| compound | space group | system | functional | minimum distance between the two nitrogen atoms [Å] |
|---|---|---|---|---|
| Mg2Ac4Ni2O11N | Pm, No. 6 | close pair | r2SCAN meta-GGA | 1.284 |
| Cd2Sn4Zn2O7N | P1 | far pair | r2SCAN+D3(BJ) | 3.985 |